a bilayer of MoSiGeN4 (N-Si-N-Mo-N-Ge-N from the bottom) midway between AbBcBbA BcCaCcB and AbBcBbA CaAbAaC stacking, sites lettered from the bottom, anions in capitals by rev-vdW-DF2 (remark: not checked against measurements) → energy relative to AbBcBbA BcCaCcB stacking 9.86 meV per unit cell, interlayer spacing between the facing atomic planes 3.031 Å, electrostatic potential step (vacuum above minus below) -1064.8 mV